Calculations on the band of the Si-O stretch of OH bonded to Si (mixed with the bend of OH bonded to Si; motion of the slab's own bonds; the lower in wavenumber of 2 such; one mode per cell) at the reacting site after the step Hf-O-H* + SiMe3(NMe2) → Hf-O-SiMe3* + HNMe2 (earlier: HfCl4 binds at O-H and loses Cl as HCl, then H2O replaces the grafted group's Cl with OH, releasing HCl (three times)) on α-cristobalite SiO2(101) with 4.9 single silanols per nm² (1.6 nm² cell) with DFT (PBEsol) (remark: not checked against measurements; another conformer than in r2SCAN+rVV10; a dipole slope is far from the other methods'; the product may have lower forms) yield an integrated IR absorption intensity per cell, polarised along the surface normal of 25 km/mol.
With DFT (PBEsol), we obtain for N diffusion along the Ir(111)/O-terminated α-quartz SiO2(0001) coincidence interface (periodic interface cell with 13:4 surface cells, 13.9° between the lattices, SiO2 strain -0.4% × -0.4%) (remark: the same calculation in r2SCAN missed its lab check; an idealized interface; some host atoms leave their sites in the lowest form) an interstitial N energy relative to the most stable N site there of 0.00 eV.
With r2SCAN meta-GGA, we obtain for an O atom (bonded to 2 In and 2 Ga; to 1 In and 2 Ga without the defect; 2.81 Å from the defect) at an O vacancy (charge +2; the missing O was bonded to 1 In and 2 Ga; nearest metals Ga at 1.8 Å, Ga at 2.3 Å, In at 2.5 Å, In at 3.1 Å and In at 3.4 Å) in In-Ga-O in the amorphous phase (In:Ga at. ratio 1:1) (remark: such values missed their lab check; a learned potential made the glass) a nuclear quadrupole coupling constant C_Q of ¹⁷O of -2.30 MHz and a quadrupole asymmetry parameter η of 0.66.
Calculations on an O atom (bonded to 1 In and 2 Ga; to 2 In and 1 Ga without the defect; 1.58 Å from the defect) at an O vacancy (charge +2; the missing O was bonded to 2 Ga; nearest metals Ga at 1.9 Å, Ga at 2.7 Å, Ga at 2.8 Å, In at 2.8 Å and Ga at 3.1 Å) in In-Ga-O in the amorphous phase (In:Ga at. ratio 1:2) with HSE06 on r2SCAN geometries (remark: such values missed their lab check; a learned potential made the glass) yield a nuclear quadrupole coupling constant C_Q of ¹⁷O of 5.07 MHz.
Calculations on an O atom (bonded to 4 In; 3.58 Å from the defect) at interstitial H (charge -1; as H on metal; nearest metals In at 1.8 Å, In at 2.0 Å, Ga at 3.2 Å, Zn at 3.3 Å and Ga at 3.5 Å) in amorphous In-Ga-Zn oxide (In:Ga:Zn = 3:1:1) with HSE06 on r2SCAN geometries (remark: such values missed their lab check; a learned potential made the glass; usually not the lowest form at this charge) yield a nuclear quadrupole coupling constant C_Q of ¹⁷O of 2.51 MHz.
With CCSD(T)//ωB97X-D3(BJ), we obtain for the gas-phase dissociative ionization e⁻ + ZnH(NHtBu) → ZnH + NHtBu⁺ (rearranged) + 2 e⁻ (remark: not checked against measurements) a 0 K thermochemical threshold energy of 8.65 eV.
Calculations on an O atom (in C7H5CoO2; bonded to C, and to Hf of the surface) of reacted CoCp(CO)2 (turned into C7H7CoNO2 (with NH2 from the slab, on Hf)) on aminated m-HfO2(001) surface with bridging NH2 and bridging OH coverages of 3.8 and 3.8 nm⁻², respectively (areal coverage of 0.95 per square nanometer) with HSE06 ΔSCF on r2SCAN+rVV10 geometries (remark: its lab check passed, but had no case like this; the surface is metastable, as it has a lower form; other products may be lower) yield an O 1s BE (vs. E_vac of the adsorbate-free surface, one-point calibration to experiment) of 537.07 eV and an O 1s binding energy shift relative to the substrate peak of 2.38 eV.
Calculations on an Be atom occupying an Ru site in amorphous Ru70Ta30 (mean across local environments, one per site) with r2SCAN meta-GGA (remark: not checked against measurements; a learned potential made the glass; sites were chosen for an easy hop of the host's atom) yield an E_m (hop into adjacent Ru vacancy) of 0.38 eV.
With r2SCAN+rVV10, we obtain for the band of the C-H stretch of CH3 bonded to N (the higher in wavenumber of 2 such; 2 modes per cell) at the reacting site before the step NMe2* → NMe* + CH3* (earlier: NMe2 is adsorbed alone) on bare Ru(0001) surface (in-plane cell area of 1.0 nm²) (remark: such values missed their lab check in r2SCAN+rVV10) a harmonic wavenumber of the lowest mode in the band of 2978 cm⁻¹ and a position of the band's highest-lying mode in the harmonic approximation of 2983 cm⁻¹.
Calculations on the reaction cyclo[C(CH3)CH(Si)CHCHCH]* → (MeCp)* + Si* on Sc/Si-terminated ScSi(010) (axes c < a < b) with rev-vdW-DF2 (remark: this method missed its lab check; no saddle, as the path falls straight to the products) yield a maximum energy along the proposed reaction path, relative to the adsorbed reactant of 0.07 eV.
Calculations on Hf on La's site next to N on O's site in hexagonal La2O3 in P-3m1 (charge +1, spin 1/2, on the O site with 6 La at a mean 2.73 Å, about C1 symmetry, nucleus: La with 6 O at 2.36 to 2.71 Å and 1 N at 2.75 Å, 2.75 Å from the atom with the most spin) with HSE06 hybrid DFT (remark: this charge is never the stable one) yield a site spin magnetisation (Voronoi-cell integration) of -0.002 electrons and a d-projected spin magnetization within the atom's PAW sphere of -0.002 electrons.
With RPBE on rescaled rev-vdW-DF2 geometries, we obtain for the surface-bound C atom on a slab of Ti5Si3(0001) with Si and Ti in the top layer (2.1 C atoms per nm², energetically preferred site) (remark: the same calculation in rev-vdW-DF2 missed its lab check on pure metals) a chemisorption energy of C for μ_C = E(CH4) − 2 E(H2) (gas-phase references, negative if exothermic) of 1.25 eV.
Calculations on gaseous HCNH (name: iminomethyl radical) with G0W0@ωB97X-D3(BJ)//ωB97X-D3(BJ) (remark: not checked against measurements) yield an ionisation energy of occupied level 7, counted from the highest, degenerate levels grouped of 20.4 eV, an ionisation energy of occupied level 8, counted from the highest, degenerate levels grouped of 21.1 eV and an ionisation energy of occupied level 9, counted from the highest, degenerate levels grouped of 29.2 eV.
Calculations on the C_As–O_As center in zinc-blende AlAs (charge 0, Cs symmetry, local vibrational mode: the 10th highest of 12 found about its light atoms, mostly of atoms other than the defect's C and O, in a phonon gap) with r2SCAN meta-GGA (remark: further local modes may be missing) yield a normalized kinetic energy distribution (KED) weight in the mode for a neighboring Al atom 2.05 Å away from the defect's C of 0.23, a fraction of the mode's kinetic energy on an Al atom 2.04 Å from the defect's C (larger fraction of 2 such atoms) of 0.21, a mode kinetic energy fraction on the defect C of 0.08, a fraction of the mode's kinetic energy on a nearby As atom (larger contribution of 2 such atoms) of 0.07, a normalized kinetic energy distribution (KED) weight in the mode for a neighboring Al atom 1.95 Å away from the defect's C of 0.06 and a fractional contribution to the mode's kinetic energy from the smaller contributor of 2 aluminum atoms 2.04 Å from the defect's carbon of 0.05.
Calculations on the reaction Ir(C2H4)2(Cp)* → Ir(cyclo[CCHCHCHCH])(C2H4)2* + H* on Ir(100) with harmonic transition-state theory on rev-vdW-DF2 (remark: this method missed its lab check on barriers) yield a lg(k_fwd/s⁻¹) at 200 °C of 7.8, a lg(k_fwd/s⁻¹) at 300 °C of 8.6, a lg(k_fwd/s⁻¹) at 400 °C of 9.2 and a log₁₀ of the surface reaction probability per collision from the gas phase at 300 °C of 0.0.
Calculations on the hydrolysis of the Si-P bond of SiF3-PH2 (a cluster model of phosphorus-doped silicon) in aqueous solution (pure water, 3 explicit water molecules added, via the associative pathway) with PBE0-D3(BJ)/SMD//B3LYP-D4 (remark: this method missed its lab check) yield a ΔG‡ at 25 °C (maximum rise in G from the reactants or any prior minimum) of 34.7 kJ/mol and a log₁₀(k_TST/s⁻¹) per bond (pure H₂O, 25 °C) of 6.7.
With LAK on r2SCAN geometries, we obtain for a Zn atom (bonded to 4 O at 1.94 to 2.05 Å) in Ga-Zn-O in the amorphous phase (Ga:Zn at. ratio 1:1) (quenched structure 7, no defects) (remark: such values missed their lab check; a learned potential made the glass) a nuclear quadrupole coupling constant C_Q of ⁶⁷Zn of 23.2 MHz.
With HSE06 hybrid DFT, we obtain for a silicon vacancy near the interface of SiO2 with the two polar faces of 4H-SiC in model 3 (SiO2/4H-SiC(0001) (Si face) interface 1, site in the 4H-SiC 5.8 Å from the interface, 4 C neighbours) (remark: one site in one model) a net magnetic moment (spin only) in charge state -4 of 0.00 μ_B and a shortest C–C internuclear distance across the vacancy with defect charge q = -4 of 3.22 Å.
With HSE06+D3(BJ), we obtain for an O vacancy with added H near the interface of amorphous HfO2 on monolayer MoS2 (1.1 Å from interface 1 on the amorphous HfO2 side) (remark: one site in one model; its depth differs with its charge) a net magnetic moment (spin only) in charge state -3 of 0.00 μ_B, a closest-neighbor bond length of the H atom, to Mo, charge state -3 of 1.890 Å and an IAO atomic charge of H for the defect in charge state -3 of -0.15 e.
Calculations on the reaction CoCp(CO)2* → Co(CO)2* + (Cp)* on Si-terminated CoSi2(111) precovered with 6.1 I per nm² (in-plane cell area 1.49 nm²) with rev-vdW-DF2 (remark: this method missed its lab check on clean surfaces' barriers; the layer rearranges into a higher form than its reference, and a lower one may exist; the search may have missed a lower arrangement of the layer; a lower path may have been missed; only an estimate, as no saddle converged; DFT didn't follow the whole path) yield an activation energy from the adsorbed reactant of 2.02 eV and an E_TS − E(gas-phase reactant) of 1.49 eV.
Calculations on the La_Hf–V_O center in ordered Hf0.5Zr0.5O2 in Pc (polar orthorhombic phase, Hf and Zr in alternate (001) planes, charge -2, spin 1/2, on the O site with 2 Hf and 1 Zr at a mean 2.11 Å, about C1 symmetry, nucleus: Zr with 7 O at 2.00 to 2.29 Å, with the most spin) with r2SCAN on HSE06 geometries (remark: hardly checked against measurements for such a metal; the orbital term is left out, and may be large; the isotropic part lacks core polarization; in a test radical the isotropic part was over 25% off the all-electron value) yield an axial hyperfine parameter b of ⁹¹Zr (defined by A∥ = a + 2b) of -9.30 MHz.
Calculations on an ordered monolayer of the sulfonic acid C6H6O3S (R-SO3H → RSO3* + H*, R = phenyl, H* on a surface anion) on bare (100)-oriented MgO surface with optB88-vdW on rev-vdW-DF2 geometries (remark: not checked against measurements; a small difference, which magnifies errors) yield a reaction energy ΔE_r per molecule inserted into the monolayer (from 3.25 to 3.79 molecules/nm², negative if downhill) of -3.1 eV and a reaction energy ΔE_r per molecule inserted into the monolayer (from 3.79 to 4.55 molecules/nm², negative if downhill) of -1.4 eV.
With RPBE on rescaled r2SCAN geometries, we obtain for a free-standing 0.85 nm thick (100) film of Mo2N in I41/amd (4 atomic layers, 300 K, current along [001]) (remark: not checked against measurements) a ballistic electrical conductance per unit transverse length of 4.59 G₀/nm, a ballistic conductance per unit area of 0.415 ×10¹⁵ S/m², a ballistic conductance per unit area normalised by its bulk value of 0.481 and a bulk-normalized conductivity (CRTA, same τ as bulk) of 0.276.
With PBEsol + harmonic transition-state theory on rescaled r2SCAN geometries and vibrations, we obtain for interstitial N (N_i) diffusion in hexagonal Ti2AlC in P63/mmc (in the (001) plane, along the fastest axis) (remark: not checked against measurements; most of the impurity would be trapped at vacancies, so a measured diffusivity would be lower; reaching this path from the most stable site may cost more) a common logarithm of the diffusion constant in m² s⁻¹ at 100 °C of -22.9, a common logarithm of the diffusion constant in m² s⁻¹ at 400 °C of -15.2, a common logarithm of the diffusion constant in m² s⁻¹ at 800 °C of -11.6, an apparent activation energy of the diffusion coefficient at 400 °C of 1.29 eV and a log₁₀[D₀/(m² s⁻¹)] at 400 °C of -5.6.